DFT results

HgTiTeO6 in P-31c | r²SCAN | electrons per atom (filled shells, Te 5p): 1.2 | band centre from the valence band top (filled shells, Te 5p): -5.50 eV | electrons per atom (filled shells, O 2p): 5.0 | band centre from the valence band top (filled shells, O 2p): -2.67 eV
Dy3CuSnSe7 in P6_3 | r²SCAN | electron mass (in the ab plane): 0.92 m_e | electron mass (along c): 0.28 m_e
Sc5Ir6Al in Immm | r²SCAN | elastic constant (C44): 98.8 GPa | elastic constant (C55): 83.4 GPa | elastic constant (C66): 97.7 GPa
La6YAl in P4/mmm | r²SCAN | interband ε2 (0.5 eV): 112 | interband ε2 (0.75 eV): 75 | interband ε2 (1 eV): 56 | interband ε2 (1.25 eV): 46 | interband ε2 (1.5 eV): 37 | interband ε2 (2 eV): 22
Mg3Ta6O11 in P-3m1 | r²SCAN | mean Bader charge (Mg): 1.75 e | mean Bader charge (Ta): 1.75 e | mean Bader charge (O): -1.43 e
V6NiIr in Pm-3 | r²SCAN | plasma frequency: 2.73 eV | rms Fermi velocity: 1.93 ×10⁵ m/s | resistivity times mean free path: 14.3 ×10⁻¹⁶ Ω m²
KCd(OCN)3 in Pnma | r²SCAN | theoretical band gap: 4.75 eV
CuIrTe4 in C2/m | r2SCAN+rVV10 (remark: metallic, and in good metals electrons carry most of the heat) | bulk over shear modulus: 1.79 | longitudinal sound speed: 3.32 km/s | transverse sound speed: 1.88 km/s | mean sound speed: 2.09 km/s | Debye temperature: 215 K | minimum lattice thermal conductivity: 0.47 W/(m K)